Task: estimate the r2SCAN result for interstitial Si in Ta3N5 in Cmcm.
Answer: Bader charge of the Si atom (defect charge +4) 3.16 e and Bader charge of the Si atom (defect charge +2) 1.97 e

Task: estimate the r2SCAN result for interstitial Si in B-Nb2O5 in C2/c.
Answer: Bader charge of the Si atom (defect charge +4) 3.34 e

Q: What does r2SCAN give for Si_{i} in monoclinic Al7 N8 Sc1 in Cm (ordered phase of the alloy) (remark: the guest may have taken a host atom's site; this charge state isn't settled)?
A: The Bader charge of the Si atom (defect charge +4) is 3.13 e and the Bader charge of the Si atom (defect charge +3) is 3.13 e.

Task: estimate the r2SCAN result for Si on Ce's site in ceria (CeO2) in Fm-3m.
Answer: Bader charge of the Si atom (defect charge +4) 3.30 e, Bader charge of the Si atom (defect charge +3) 3.30 e and Bader charge of the Si atom (defect charge 0) 3.29 e